Calculated properties

| formula | system | method | remark | result |
|---|---|---|---|---|
| dried amorphous SiO2, with strained, exposed Si and 1.4 free OH per nm² | methoxo(methyl)bis(methylcyclopentadienyl)hafnium adsorbed, 1.45 nm² cell | transition-state theory on optB88-vdW//r2SCAN+rVV10 | not checked against measurements; one patch of a glass that a learned potential made; the slab has a lower form | Arrhenius activation energy of molecular desorption (250 °C) 2.09 eV; log10 of the rate constant of molecular desorption in s⁻¹ (150 °C) -3.1; log10 of the rate constant of molecular desorption in s⁻¹ (250 °C) 1.7; log10 of the rate constant of molecular desorption in s⁻¹ (350 °C) 4.9; log10 of the rate constant of molecular desorption in s⁻¹ (450 °C) 7.2 |
| aminated m-HfO₂(001) with 3.8 bridging NH₂/nm² and 3.8 bridging OH/nm² | MoO2Cl2 adsorbed, lateral cell area: 1.06 nm² | transition-state theory on r2SCAN+rVV10 | not checked against measurements; the slab has a lower form | Arrhenius activation energy of molecular desorption (250 °C) 1.81 eV; log10 of the prefactor of molecular desorption in s⁻¹ (250 °C) 18.0; log10 of the rate constant of molecular desorption in s⁻¹ (150 °C) -3.6; log10 of the rate constant of molecular desorption in s⁻¹ (250 °C) 0.6; log10 of the rate constant of molecular desorption in s⁻¹ (350 °C) 3.3; log10 of the rate constant of molecular desorption in s⁻¹ (450 °C) 5.3 |
| TiN(100) (clean surface) | bis(ethylcyclopentadienyl)ruthenium adsorbed on a full inhibitor layer of acetone (bound by acetone → C3H5O* + ½ H2; 3.4 per nm²), less one molecule per cell,, lateral cell area: 1.78 nm² | transition-state theory on r2SCAN+rVV10 | not checked against measurements; with estimated vibrations | Arrhenius activation energy of molecular desorption (250 °C) 1.07 eV; log10 of the prefactor of molecular desorption in s⁻¹ (250 °C) 18.2; log10 of the rate constant of molecular desorption in s⁻¹ (150 °C) 5.5; log10 of the rate constant of molecular desorption in s⁻¹ (250 °C) 8.0; log10 of the rate constant of molecular desorption in s⁻¹ (350 °C) 9.6 |